Calculated properties

When a N_O-Zn_In pair in bixbyite In2O3 [Ia-3] (charge +3, spin 1/2, on the In site with 6 O at a mean 2.19 Å, about C1 symmetry, nucleus: In with 6 O at 2.12 to 2.31 Å, 3.39 Å from the atom with the most spin) is calculated with r²SCAN on HSE06 geometries, the quadrupole coupling eQVzz/h of ¹¹⁵In is 167 MHz and the net spin on the atom (in its Voronoi cell) is 0.007 electrons.
When a N_O-N_O pair in monoclinic ZnGaInO4 [P2/m] (Ga and Zn ordered in rows, charge +1, spin 1/2, on the O site with 2 Ga and 2 Zn at a mean 1.99 Å and the O site with 2 Ga and 2 Zn at a mean 1.99 Å, about C2h symmetry, nucleus: In with 6 O at 2.17 to 2.22 Å, 5.34 Å from the atom with the most spin, mean of 4 alike) is calculated with PBEsol on HSE06 geometries, the quadrupole coupling eQVzz/h of ¹¹⁵In is 131 MHz and the net spin on the atom (in its Voronoi cell) is 0.000 electrons.